Mg2IrZn (Pmmn) by DFT (r2SCAN) => principal EFG component Vzz at the Mg site 0.81 ×10²¹ V/m², asymmetry parameter η of the Mg EFG tensor 0.44, magnitude of CQ(Mg) 3.88 MHz, highest Mg NQR frequency 1.12 MHz, principal EFG component Vzz at the Zn site 4.68 ×10²¹ V/m², asymmetry parameter η of the Zn EFG tensor 0.22
MgCo3B2 (P6/mmm) by DFT (r2SCAN) => principal EFG component Vzz at the Mg site -0.18 ×10²¹ V/m², asymmetry parameter η of the Mg EFG tensor 0.00, magnitude of CQ(Mg) 0.879 MHz, highest Mg NQR frequency 0.264 MHz, principal EFG component Vzz at the Co site 2.93 ×10²¹ V/m², asymmetry parameter η of the Co EFG tensor 0.23
monoclinic In5Bi2 (#12) by r2SCAN+rVV10 => ωp 5.93 eV, vF,rms 9.23 ×10⁵ m/s, ρ0λ product 13.9 ×10⁻¹⁶ Ω m², ωp,min 4.81 eV, largest principal value of ωp 6.48 eV, resistivity × MFP along the best axis 12.0 ×10⁻¹⁶ Ω m²
tetragonal BaLaTi2O5 (#123) by r2SCAN+U => C11 300 GPa, C12 137 GPa, C13 86.1 GPa, C33 207 GPa, C44 71.3 GPa, C66 103 GPa
monoclinic Cd2PtI8 (#12) by r2SCAN+rVV10 => mean atoms-in-molecules (AIM) charge on Cd 0.82 e, mean atoms-in-molecules (AIM) charge on Pt 0.10 e, mean atoms-in-molecules (AIM) charge on I -0.22 e
cubic KBaAmWO6 (#216) by DFT (r2SCAN) => K 3p orbital occupancy per atom 5.9, band center ε_3p − E_VBM of occupied K states -13.92 eV, Ba 5p orbital occupancy per atom 5.9, band center ε_5p − E_VBM of occupied Ba states -13.20 eV, Am 6d orbital occupancy per atom 1.2, band center ε_6d − E_VBM of occupied Am states -4.57 eV
Sr3SbSe4 (I4/mmm) by r2SCAN+rVV10 => intensity reflection coefficient at 450 nm 15 %, intensity reflection coefficient at 550 nm 10 %, intensity reflection coefficient at 633 nm 62 %, intensity reflection coefficient at 650 nm 64 %
Na2CoGeO4 (Pmn21) by r2SCAN+U => O 2p orbital occupancy per atom 5.2, band center ε_2p − E_VBM of occupied O states -2.89 eV